Calculated properties

According to r²SCAN on r²SCAN+rVV10 geometries, a surface Ru atom (bonded to H and 9 Ru; level with the adsorbate-free surface's top heavy atom) beside intact adsorbed Pt(MeCp)Me3 on bare Ru(0001) (coverage 0.99 per nm²) (remark: partly dissociated, with a bond stretched by over 18%; at best metastable, as a reacted form is lower) has a ground-state Bader charge of Ru of 0.03 e and a final-state Bader charge of Ru, including the core-hole charge of -0.24 e.